First-principles data

Formula & Case & Method & Remark & Dissociation energy D_0 [eV] \\
\hline
gas-phase dissociation AlMe(SH)⁺ → Al(SH) + CH3⁺ & - & ωB97M-V//ωB97X-D3(BJ) & not checked against measurements & 4.77 \\
gas-phase dissociation LaEtCl2⁺ → LaEtCl⁺ + Cl & - & ωB97M-V//ωB97X-D3(BJ) & not checked against measurements & 3.04 \\
unimolecular decomposition Co(CO)(NO)(PH3)⁻ → CO + Co(NO)(PH3)⁻ in vacuum & - & ωB97M-V//ωB97X-D3(BJ) & not checked against measurements; unsure, as CCSD(T) disagrees; spin-contaminated & 1.71 \\
loss of H⁻ from gaseous SiH$_{3}$O⁻ to give Si(O)H$_{2}$ & parent molecule: siloxy radical & ωB97M-V//ωB97X-D3(BJ) & not checked against measurements & 3.68 \\
gas-phase dissociation Hf(SiMe3)Cl3⁺ → Hf(SiMe3)Cl2 + Cl⁺ & - & ωB97M-V//ωB97X-D3(BJ) & not checked against measurements & 10.54 \\
gas-phase O-loss channel [HCO]⁺ → [CH]⁺ + O & - & ωB97M-V//ωB97X-D3(BJ) & not checked against measurements & 10.76 \\
gas-phase dissociation AlCl2(StBu)⁻ → AlCl(StBu)⁻ + Cl & - & ωB97M-V//ωB97X-D3(BJ) & not checked against measurements & 3.86 \\
gas-phase fragmentation of SiCl$_{2}$(CO)⁺ to Cl⁺ and neutral SiCl(CO) & - & ωB97M-V//ωB97X-D3(BJ) & not checked against measurements & 8.09 \\
gas-phase dissociation SiH2(NCMe)⁺ → SiH(NCMe)⁺ + H & NCMe: acetonitrile & ωB97M-V//ωB97X-D3(BJ) & not checked against measurements & 2.44 \\
gas-phase dissociation InMe3(NHMe2)⁺ → InMe3 + HNMe2⁺ & - & ωB97M-V//ωB97X-D3(BJ) & not checked against measurements & 1.59 \\
gas-phase dissociation ZnMe(SH)⁻ → Zn(SH) + CH3⁻ & - & ωB97M-V//ωB97X-D3(BJ) & not checked against measurements & 3.12 \\
loss of Cl⁻ from gaseous WCl(OH)⁻ to give W(OH) & - & ωB97M-V//ωB97X-D3(BJ) & not checked against measurements; a ground state's spin is unsure & 2.46 \\
the gas-phase dissociation SiMe(OSiH3)⁺ → SiMe + SiH3O⁺ (rearranged) & - & ωB97M-V//ωB97X-D3(BJ) & not checked against measurements & 3.64 \\
gas-phase dissociation ZnEt(OtBu)⁺ → Zn(OtBu) + C2H5⁺ & - & ωB97M-V//ωB97X-D3(BJ) & not checked against measurements & 2.35 \\
the gas-phase dissociation Zn(OH)(hfac)⁺ → Zn(hfac)⁺ + OH & hfac: hexafluoroacetylacetonato & ωB97M-V//ωB97X-D3(BJ) & not checked against measurements & 2.08 \\
F atom loss from gas-phase SbFCl$_{2}$⁻ to give SbCl$_{2}$⁻ & - & ωB97M-V//ωB97X-D3(BJ) & not checked against measurements; a ground state's spin is unsure & 4.45 \\
gas-phase dissociation HfCl(OEt)⁻ → Hf(OEt) + Cl⁻ & - & ωB97M-V//ωB97X-D3(BJ) & not checked against measurements & 2.33 \\
the gas-phase dissociation GeCl3(NSi2H6)⁻ → GeCl2(NSi2H6)⁻ + Cl & - & ωB97M-V//ωB97X-D3(BJ) & not checked against measurements & 1.97 \\
gas-phase fragmentation of SeF$_{3}$⁺ to F⁺ and neutral SeF$_{2}$ & - & ωB97M-V//ωB97X-D3(BJ) & not checked against measurements & 11.31 \\
gas-phase dissociation CF3CF2CHF2⁻ (much stretched) → CHF2CF2 + CF3⁻ & parent molecule: 1,1,1,2,2,3,3-heptafluoropropane & ωB97M-V//ωB97X-D3(BJ) & not checked against measurements; the ion is at best metastable & 2.03 \\
gas-phase fragmentation of AlBr$_{3}$(C$_{2}$H$_{4}$)⁺ to Br⁺ and neutral AlBr$_{2}$(C$_{2}$H$_{4}$) & - & ωB97M-V//ωB97X-D3(BJ) & not checked against measurements & 5.72 \\
gas-phase dissociation SnH2(OMe)⁺ → SnH(OMe) + H⁺ & - & ωB97M-V//ωB97X-D3(BJ) & not checked against measurements & 7.64 \\
gas-phase dissociation SnF4(AsH3)⁺ (in loosely held pieces) → SnF4⁺ + AsH3 & - & ωB97M-V//ωB97X-D3(BJ) & not checked against measurements & 4.70 \\
the gas-phase dissociation SbH2(NMe2)⁻ → SbH2⁻ + NMe2 & - & ωB97M-V//ωB97X-D3(BJ) & not checked against measurements; the ion is at best metastable & 0.46 \\